Computed values

formula & space group & case & theory & V/N [Å^3/atom] \\
\hline
orthorhombic Al$_{3}$Nb$_{2}$Pt & Cmmm & +2% biaxial strain in the (001) plane & DFT-PBEsol & 16.0 \\
BaMg2AsBi & P3m1 & - & DFT-PBEsol & 29.8 \\